Simulation summary

We ran r²SCAN on S substituting for C at the C core of a 90° Shockley partial in cubic silicon carbide [F4̄3m, no. 216] (Burgers vector 1/6⟨112⟩, line along ⟨110⟩, glide plane (111), core structure: glide set, with the double-period reconstruction, one defect per 12.3 Å of line) (remark: this method missed its lab check in Si) and found that its Eb to the dislocation (Eb > 0 attractive), EF − E_VBM = 0.52 eV is 0.90 eV and its Eb to the dislocation (Eb > 0 attractive), EF − E_VBM = 1.72 eV is 2.09 eV.